Nb (Im-3m), interstitial O at the 1/2⟨111⟩ screw dislocation, Burgers vector 1/2⟨111⟩, line along ⟨111⟩, one defect per 8.5 Å of line by GGA-PBEsol => O nearest-neighbour distance at the dislocation core 2.07 Å, Löwdin charge on O at the dislocation core -0.53 e, distance of the lowest-energy site from the dislocation core centre 3.7 Å, excess Voronoi volume of the lowest-energy site, evaluated in the undecorated dislocation core 1.1 %
boron arsenide (No. 216), O_As substitutional defect at a 30° Shockley partial with B core, Burgers vector 1/6⟨112⟩, line along ⟨110⟩, glide plane (111), core structure: glide set, with its core atoms paired along the line, one defect per 13.5 Å of line by r²SCAN => shortest interatomic distance from O in the bulk crystal (charge state 0) 1.45 Å, Löwdin atomic charge on O in the bulk (q = 0) -0.42 e, m$_{Hirshfeld}$(O) in the bulk, q = 0 0.05 Bohr magnetons, defect-induced volume change upon relaxation in the bulk, charge 0 -2.3 Å³
C (Fd-3m), interstitial O at the 90° Shockley partial, Burgers vector 1/6⟨112⟩, line along ⟨110⟩, glide plane (111), core structure: glide set, with the double-period reconstruction, one defect per 10.1 Å of line by r²SCAN => distance between O and its closest neighboring atom at the core, charge 0 1.31 Å, Löwdin atomic charge of O at the dislocation core (defect charge state 0) -0.32 e, lowest-energy site to core center distance (q = 0) 1.5 Å, ΔV/V (Voronoi) of its most favorable site in the clean core (q = 0) 7.6 %